amorphous 1:1:2 indium-gallium-zinc oxide, O atom (bonded to 1 In and 2 Zn; to 1 In and 3 Zn without the defect; 2.95 Å from the defect) at an O vacancy (charge 0; the missing O was bonded to 2 In and 1 Ga; nearest metals In at 2.0 Å, In at 2.4 Å, Ga at 2.6 Å, Zn at 3.1 Å and In at 3.8 Å) by r²SCAN (remark: not checked against measurements; a learned potential made the glass; with the core hole its sign may differ) -> initial-state O 1s binding energy relative to the average for oxygen in the defect-free film -0.22 eV, initial-state O 1s core-level binding energy shift relative to the same atom in the defect-free structure -0.52 eV